{"formula": "C15H21BrO", "sg": "P21", "xc": "r2SCAN+rVV10", "electrons per atom (filled shells, C 2p)": 2.9, "band centre from the valence band top (filled shells, C 2p) [eV]": -4.36, "electrons per atom (filled shells, H 1s)": 0.7, "band centre from the valence band top (filled shells, H 1s) [eV]": -4.92, "electrons per atom (filled shells, O 2p)": 4.6, "band centre from the valence band top (filled shells, O 2p) [eV]": -3.28}
{"formula": "SrRh2As2", "sg": "P4/nmm", "xc": "r2SCAN meta-GGA", "electrons per atom (filled shells, Rh 4d)": 8.4, "band centre from the Fermi level (filled shells, Rh 4d) [eV]": -2.80, "electrons per atom (filled shells, As 4s)": 1.6, "band centre from the Fermi level (filled shells, As 4s) [eV]": -11.82, "electrons per atom (filled shells, As 4p)": 3.7, "band centre from the Fermi level (filled shells, As 4p) [eV]": -4.08}
{"formula": "tetragonal TaNbMn", "sg": "I4mm", "xc": "r2SCAN meta-GGA", "electrons per atom (filled shells, Ta 5d)": 3.9, "band centre from the Fermi level (filled shells, Ta 5d) [eV]": -2.45, "electrons per atom (filled shells, Nb 4d)": 4.3, "band centre from the Fermi level (filled shells, Nb 4d) [eV]": -2.42, "electrons per atom (filled shells, Mn 3d)": 5.9, "band centre from the Fermi level (filled shells, Mn 3d) [eV]": -1.87}
{"formula": "tetragonal Hf₄AlP", "sg": "P4/mcc", "xc": "r2SCAN meta-GGA", "electrons per atom (filled shells, Hf 5d)": 3.1, "band centre from the Fermi level (filled shells, Hf 5d) [eV]": -1.63, "electrons per atom (filled shells, Al 3p)": 2.4, "band centre from the Fermi level (filled shells, Al 3p) [eV]": -2.44, "electrons per atom (filled shells, P 3p)": 3.6, "band centre from the Fermi level (filled shells, P 3p) [eV]": -4.56}